First-principles data

r2SCAN gives anti-ReO3 Cu3N (under biaxial strain of +2.4% in the (110) plane, other dimensions fixed) a wavenumber of the lowest-lying optical phonon at the Brillouin zone centre (negative if imaginary) of 90.42 cm^-1. r2SCAN predicts that HfTiPd2W2 in Imm2 (+1.5% uniaxial strain along [010]) has an average DOS within approximately ±0.2 eV of the Fermi level of 1.023 states/eV per atom, a strain energy of 3.348 meV/atom and a σ (uniaxial, tension positive) of 3.738 GPa. PBEsol+DMFT gives Ru2SrO6 in P-31m a largest long-lived d-shell local moment in the paramagnetic state of 0.807 μB, a largest unscreened (instantaneous) d-shell local moment of 1.861 μB and a quasiparticle mass enhancement 1/Z of 1.966. LDA predicts that WSnS3Se in P3m1 has a calculated E_gap of 0.00 eV. PBEsol+DMFT gives MnAgSe2 in I-42d (remark: not the ground state) a largest long-lived d-shell local moment in the paramagnetic state of 4.438 μB and a largest unscreened (instantaneous) d-shell local moment of 4.517 μB. PBEsol+D3(BJ) predicts that SnAl3Ba2 in Pmm2 has an average DOS within approximately ±0.2 eV of the Fermi level of 0.575 states/eV per atom. HSEsol+SOC predicts that VNb2C2 in Immm has a calculated E_gap of 0.00 eV. r2SCAN predicts that AlNi7 in I4/mmm (biaxially strained by +1.5% in the (100) plane) has a cell length c of 14.25 angstrom, a mass per unit volume of 8.356 g/cm^3, an average nearest-neighbor distance ⟨d_NN⟩ of 2.452 angstrom, a min. Ni–1NN distance of 2.435 angstrom, a distance from nickel to the furthest atom in its first coordination sphere of 2.540 angstrom and a (100) out-of-plane strain of -1.817 %. r2SCAN predicts that Pb3P4 in P-43m has a cell volume per atom of 27.7 Å3/atom. PET-OMAD-S (machine-learned potential) gives AlIn3Mg2O8 in R-3m an elastic tensor component C44 of 56.91 GPa, a ν (Hill average) of 0.330, a longitudinal sound velocity v_l (polycrystalline) of 6.353 km/s, an isotropic aggregate V_S of 3.200 km/s and a Debye temperature from elastic constants of 466.5 K. HSE06 predicts that LiIrNb in P-62m (remark: doubtful) has an average DOS within approximately ±0.2 eV of the Fermi level of 0.604 states/eV per atom. r2SCAN+SOC predicts that SnRh2Ba in R-3m (uniaxially strained by -1.5% along [0001]) has a cell volume per atom of 25.0 Å3/atom. r2SCAN+D4 predicts that rock-salt BaO in Fm-3m (biaxially strained by -2.4% in the (001) plane) has a cell volume per atom of 20.5 Å3/atom. PET-OMat-S (machine-learned potential) gives PbHgCu2S4 in I-42m a wavenumber of the lowest-lying optical phonon at the Brillouin zone centre (negative if imaginary) of 48.52 cm^-1. HSE06 gives ZnVZr2 in P4/mmm a calculated E_gap of 0.00 eV. PET-MAD-S 1.6 (machine-learned potential) gives GaB2P3 in Imm2 a cell volume per atom of 14.1 Å3/atom.